DFT results

r2SCAN+rVV10 predicts that tetragonal ordered ZnTe0.25S0.75 in I-42m has a mass density of 4.73 g cm⁻³, a ΔE vs. competing phases of 40 meV atom⁻¹ and an energy of cohesion of 3.13 eV per atom.

DFT (r2SCAN) predicts that Pd8Pt2Ga in C2/m has a mass density of 13.33 g cm⁻³, a ΔE vs. competing phases of 11 meV atom⁻¹, an energy of cohesion of 4.46 eV per atom and a D(E_F) of 1.28 per eV per atom.

DFT (r2SCAN) gives tetragonal GaO6ScTe in P4_2nm a mass density of 5.63 g cm⁻³, a ΔE vs. competing phases of 29 meV atom⁻¹ and an energy of cohesion of 5.07 eV per atom.

r2SCAN+rVV10 gives hexagonal Ba3S3Te2Zn in P6_3/m a mass density of 5.01 g cm⁻³, a ΔE vs. competing phases of 61 meV atom⁻¹ and an energy of cohesion of 4.25 eV per atom.